Simulation summary

At the transition-state theory with Eckart tunneling on PW6B95-D3(BJ)//ωB97X-D3(BJ) level, the ligand-exchange pathway from MoF5 + SiCl4 to MoClF4 + SiCl3F in the gas phase (remark: not checked against measurements) shows a log10 of the high-pressure-limit rate constant (cm³ molecule⁻¹ s⁻¹) at 100 °C of -19.4, a log10 of the high-pressure-limit rate constant (cm³ molecule⁻¹ s⁻¹) at 200 °C of -18.5, a log10 of the high-pressure-limit rate constant (cm³ molecule⁻¹ s⁻¹) at 300 °C of -17.9 and a log10 of the high-pressure-limit rate constant (cm³ molecule⁻¹ s⁻¹) at 400 °C of -17.4.
At the transition-state theory with Eckart tunneling on PW6B95-D3(BJ)//ωB97X-D3(BJ) level, the gas-phase abstraction Ni(Me-amd)2 + H → Ni(CH3NC(CH3)NCH2)(Me-amd) + H2 (Me-amd: N,N'-dimethylacetamidinate) (remark: not checked against measurements; spin-contaminated) shows a log10 of the high-pressure-limit rate constant (cm³ molecule⁻¹ s⁻¹) at 100 °C of -9.7, a log10 of the high-pressure-limit rate constant (cm³ molecule⁻¹ s⁻¹) at 200 °C of -9.9, a log10 of the high-pressure-limit rate constant (cm³ molecule⁻¹ s⁻¹) at 300 °C of -10.1 and a log10 of the high-pressure-limit rate constant (cm³ molecule⁻¹ s⁻¹) at 400 °C of -10.1.
According to transition-state theory with Eckart tunneling on r2SCAN-D4//ωB97X-D3(BJ), Ni(dmap)2 + CH3 → Ni(CH3N(CH2)CH2CH(CH3)O)(dmap) + CH4 in the gas phase (dmap: 1-dimethylamino-2-propoxide) (remark: not checked against measurements; spin-contaminated) has a log10 of the high-pressure-limit rate constant (cm³ molecule⁻¹ s⁻¹) at 100 °C of -16.1, a log10 of the high-pressure-limit rate constant (cm³ molecule⁻¹ s⁻¹) at 200 °C of -15.6, a log10 of the high-pressure-limit rate constant (cm³ molecule⁻¹ s⁻¹) at 300 °C of -15.2 and a log10 of the high-pressure-limit rate constant (cm³ molecule⁻¹ s⁻¹) at 400 °C of -14.8.
According to transition-state theory with Eckart tunneling on CCSD(T)//ωB97X-D3(BJ), the reaction of BHBr2 with H2 to form BH2Br and HBr in the gas phase (remark: the same calculation in ωB97M-V missed its lab check on rates; its basis overbinds saddles with such heavy atoms, so the barrier is probably too low) has a log10 of the high-pressure-limit rate constant (cm³ molecule⁻¹ s⁻¹) at 100 °C of -29.5, a log10 of the high-pressure-limit rate constant (cm³ molecule⁻¹ s⁻¹) at 200 °C of -25.7, a log10 of the high-pressure-limit rate constant (cm³ molecule⁻¹ s⁻¹) at 300 °C of -23.2 and a log10 of the high-pressure-limit rate constant (cm³ molecule⁻¹ s⁻¹) at 400 °C of -21.5.
At the transition-state theory with Eckart tunneling on PW6B95-D3(BJ)//ωB97X-D3(BJ) level, the gas-phase addition Mo((CH3)3CN)2Cl2 + SiH4 → Mo((CH3)3CNH)((CH3)3CN)(SiH3)Cl2 (remark: not checked against measurements; may be far slower at low pressure) shows a log10 of the high-pressure-limit rate constant (cm³ molecule⁻¹ s⁻¹) at 100 °C of -30.4, a log10 of the high-pressure-limit rate constant (cm³ molecule⁻¹ s⁻¹) at 200 °C of -27.0, a log10 of the high-pressure-limit rate constant (cm³ molecule⁻¹ s⁻¹) at 300 °C of -24.6 and a log10 of the high-pressure-limit rate constant (cm³ molecule⁻¹ s⁻¹) at 400 °C of -23.0.
At the transition-state theory with Eckart tunneling on PBE0-D3(BJ)//ωB97X-D3(BJ) level, the gas-phase abstraction Ir(acac)3 + H → Ir(CH3C(O)CHC(CH2)O)(acac)2 + H2 (acac: acetylacetonate) (remark: not checked against measurements) shows a log10 of the high-pressure-limit rate constant (cm³ molecule⁻¹ s⁻¹) at 100 °C of -12.3, a log10 of the high-pressure-limit rate constant (cm³ molecule⁻¹ s⁻¹) at 200 °C of -11.9, a log10 of the high-pressure-limit rate constant (cm³ molecule⁻¹ s⁻¹) at 300 °C of -11.6 and a log10 of the high-pressure-limit rate constant (cm³ molecule⁻¹ s⁻¹) at 400 °C of -11.3.
According to transition-state theory with Eckart tunneling on CCSD(T)//ωB97X-D3(BJ), the reaction of Ga(CH3)3 with PH3 to form Ga(CH3)2(PH2) and CH4 in the gas phase (remark: the same calculation in ωB97M-V missed its lab check on rates; its basis overbinds saddles with such heavy atoms, so the barrier is probably too low) has a log10 of the high-pressure-limit rate constant (cm³ molecule⁻¹ s⁻¹) at 100 °C of -28.7, a log10 of the high-pressure-limit rate constant (cm³ molecule⁻¹ s⁻¹) at 200 °C of -25.5, a log10 of the high-pressure-limit rate constant (cm³ molecule⁻¹ s⁻¹) at 300 °C of -23.3 and a log10 of the high-pressure-limit rate constant (cm³ molecule⁻¹ s⁻¹) at 400 °C of -21.7.
According to transition-state theory with Eckart tunneling on ωB97M-V//ωB97X-D3(BJ), the ligand-exchange pathway from W(CH3)3F3 + Al(CH3)3 to W(CH3)4F2 + Al(CH3)2F in the gas phase (remark: not checked against measurements; overstated, as the saddle lies below the reactants) has a log10 of the high-pressure-limit rate constant (cm³ molecule⁻¹ s⁻¹) at 100 °C of -10.3, a log10 of the high-pressure-limit rate constant (cm³ molecule⁻¹ s⁻¹) at 200 °C of -11.5, a log10 of the high-pressure-limit rate constant (cm³ molecule⁻¹ s⁻¹) at 300 °C of -12.2 and a log10 of the high-pressure-limit rate constant (cm³ molecule⁻¹ s⁻¹) at 400 °C of -12.8.
According to transition-state theory with Eckart tunneling on PBE0-D3(BJ)//ωB97X-D3(BJ), the gas-phase oxidative addition Ir(EtCp)(CO) + CH4 → IrH(EtCp)(CH3)(CO) (remark: the same calculation in ωB97M-V missed its lab check on rates; needs a change of spin, so may be far slower; may be far slower at low pressure; a path in another spin may be far faster; strong spin-orbit coupling is left out) has a log10(k∞/cm³ molecule⁻¹ s⁻¹) at 100 °C on the triplet surface of -31.6, a log10(k∞/cm³ molecule⁻¹ s⁻¹) at 200 °C on the triplet surface of -27.6, a log10(k∞/cm³ molecule⁻¹ s⁻¹) at 300 °C on the triplet surface of -24.9 and a log10(k∞/cm³ molecule⁻¹ s⁻¹) at 400 °C on the triplet surface of -22.9.
At the transition-state theory with Eckart tunneling on r2SCAN-D4//ωB97X-D3(BJ) level, the reaction of Ta(CH3O)2Cl3 with CH3OH to form Ta(CH3O)3Cl2 and HCl in the gas phase (remark: the same calculation in ωB97M-V missed its lab check on rates; overstated, as the saddle lies below the reactants) shows a log10 of the high-pressure-limit rate constant (cm³ molecule⁻¹ s⁻¹) at 100 °C of -12.9, a log10 of the high-pressure-limit rate constant (cm³ molecule⁻¹ s⁻¹) at 200 °C of -13.2, a log10 of the high-pressure-limit rate constant (cm³ molecule⁻¹ s⁻¹) at 300 °C of -13.3 and a log10 of the high-pressure-limit rate constant (cm³ molecule⁻¹ s⁻¹) at 400 °C of -13.4.
At the transition-state theory with Eckart tunneling on r2SCAN-D4//ωB97X-D3(BJ) level, the gas-phase abstraction Rh(EtCp)(chd) + H → Rh(cyclo[CH2CHCHCHCHCH])(EtCp) + H2 (chd: 1,3-cyclohexadiene) (remark: not checked against measurements) shows a log10 of the high-pressure-limit rate constant (cm³ molecule⁻¹ s⁻¹) at 100 °C of -8.8, a log10 of the high-pressure-limit rate constant (cm³ molecule⁻¹ s⁻¹) at 200 °C of -9.0, a log10 of the high-pressure-limit rate constant (cm³ molecule⁻¹ s⁻¹) at 300 °C of -9.2 and a log10 of the high-pressure-limit rate constant (cm³ molecule⁻¹ s⁻¹) at 400 °C of -9.4.
According to transition-state theory with Eckart tunneling on ωB97M-V//ωB97X-D3(BJ), the protolysis of Ir(Me-amd)(CO)2 by HCl in the gas phase, giving IrCl(CO)2 and HMe-amd (HMe-amd: N,N'-dimethylacetamidine, Me-amd: N,N'-dimethylacetamidinate) (remark: this method missed its lab check on rates; overstated, as the saddle lies below the reactants; the pair may be trapped as a complex) has a log10 of the high-pressure-limit rate constant (cm³ molecule⁻¹ s⁻¹) at 100 °C of -16.6, a log10 of the high-pressure-limit rate constant (cm³ molecule⁻¹ s⁻¹) at 200 °C of -14.7, a log10 of the high-pressure-limit rate constant (cm³ molecule⁻¹ s⁻¹) at 300 °C of -14.3 and a log10 of the high-pressure-limit rate constant (cm³ molecule⁻¹ s⁻¹) at 400 °C of -14.2.
According to transition-state theory with Eckart tunneling on PW6B95-D3(BJ)//ωB97X-D3(BJ), the ligand-exchange pathway from MoI4 + Zn(C2H5)2 to Mo(C2H5)I3 + Zn(C2H5)I in the gas phase (remark: not checked against measurements; overstated, as the saddle lies below the reactants) has a log10 of the high-pressure-limit rate constant (cm³ molecule⁻¹ s⁻¹) at 100 °C of -13.1, a log10 of the high-pressure-limit rate constant (cm³ molecule⁻¹ s⁻¹) at 200 °C of -13.7, a log10 of the high-pressure-limit rate constant (cm³ molecule⁻¹ s⁻¹) at 300 °C of -14.0 and a log10 of the high-pressure-limit rate constant (cm³ molecule⁻¹ s⁻¹) at 400 °C of -14.2.
At the transition-state theory with Eckart tunneling on PBE0-D3(BJ)//ωB97X-D3(BJ) level, the gas-phase addition MoO2(acac)2 + NH3 → Mo(NH2O)(acac)2(OH) (acac: acetylacetonate) (remark: not checked against measurements; needs a change of spin, so may be far slower; may be far slower at low pressure; a path in another spin may be far faster) shows a log10(k∞/cm³ molecule⁻¹ s⁻¹) at 100 °C on the triplet surface of -50.7, a log10(k∞/cm³ molecule⁻¹ s⁻¹) at 200 °C on the triplet surface of -42.9, a log10(k∞/cm³ molecule⁻¹ s⁻¹) at 300 °C on the triplet surface of -37.7 and a log10(k∞/cm³ molecule⁻¹ s⁻¹) at 400 °C on the triplet surface of -34.0.
According to transition-state theory with Eckart tunneling on CCSD(T)//ωB97X-D3(BJ), the reaction of MoO2BrF with HF to form MoO2F2 and HBr in the gas phase (remark: the same calculation in ωB97M-V missed its lab check on rates; its basis overbinds saddles with such heavy atoms, so the barrier is probably too low) has a log10 of the high-pressure-limit rate constant (cm³ molecule⁻¹ s⁻¹) at 100 °C of -20.0, a log10 of the high-pressure-limit rate constant (cm³ molecule⁻¹ s⁻¹) at 200 °C of -18.6, a log10 of the high-pressure-limit rate constant (cm³ molecule⁻¹ s⁻¹) at 300 °C of -17.6 and a log10 of the high-pressure-limit rate constant (cm³ molecule⁻¹ s⁻¹) at 400 °C of -16.9.
According to transition-state theory with Eckart tunneling on PBE0-D3(BJ)//ωB97X-D3(BJ), the reaction of CrO2Cl2 with CH3OH to form CrO2(CH3O)Cl and HCl in the gas phase (remark: the same calculation in ωB97M-V missed its lab check on rates) has a log10 of the high-pressure-limit rate constant (cm³ molecule⁻¹ s⁻¹) at 100 °C of -21.8, a log10 of the high-pressure-limit rate constant (cm³ molecule⁻¹ s⁻¹) at 200 °C of -20.2, a log10 of the high-pressure-limit rate constant (cm³ molecule⁻¹ s⁻¹) at 300 °C of -19.2 and a log10 of the high-pressure-limit rate constant (cm³ molecule⁻¹ s⁻¹) at 400 °C of -18.4.